Simulation summary

Q: What does PBEsol give for structurally amorphous Al2Lu (melt-quenched) (remark: a learned potential made the glass)?
A: The minimum Lu–Lu interatomic distance is 3.09 Å, the shortest Lu–Al distance is 2.75 Å and the minimum Al–Al interatomic distance is 2.49 Å.

Q: What does PBEsol give for randomly distributed Lu vacancies in Al3Lu in Pm-3m (5.8 per 100 lattice sites, or 23% of the Lu sites)?
A: The shortest Lu–Lu distance is 4.00 Å, the shortest Lu–Al distance is 2.84 Å and the shortest Al–Al distance is 2.71 Å.